Computed values

crystal; space group; theory; real part of the dielectric function at 633 nm; imaginary dielectric function ε2(633 nm)
MnFe2SnN; P4/mmm; r2SCAN; 2.6; 22
Ba3Ca2Mg2Au4; P-3m1; r2SCAN; -13; 11
La2Rh2Al; Immm; r2SCAN; 2.5; 15
LaAu2ZnGe; I-4m2; r2SCAN; -6.2; 22
WPt5; P-62m; r2SCAN; -0.05; 34
Ti4MoN4; I4/m; r2SCAN; -0.18; 27
Hf5Si3; P63/mcm; r2SCAN; 7.1; 23
Y2MgAu3Ga4; P-4m2; r2SCAN; -1.1; 16
BaPtGe2; Cmcm; r2SCAN; -0.05; 12
EuZrS3; Pnma; r2SCAN; 7.8; 1.8
C18H16BrS8; P-1; r2SCAN+rVV10; 4.9; 1.4
Ti4AuSiN2; P-6m2; r2SCAN; 0.33; 18
YAg3Al; P2_1/m; r2SCAN; -11; 15
ordered CuSe0.5S0.5; I-42d; r2SCAN; -5.7; 1.2
BaNiCuAl5; Imm2; r2SCAN; 2.6; 24
YRuIn5; P4/mmm; r2SCAN; 4.9; 20